First-principles data

compound	symmetry	functional	first-neighbor distance r(Ni–Ni) [angstrom]	shortest Ni–Sn bond length [angstrom]	shortest Ni–Bi bond length [angstrom]
Ni₁₂Sn₃Bi	P4/mmm	r2SCAN meta-GGA	2.59	2.60	2.63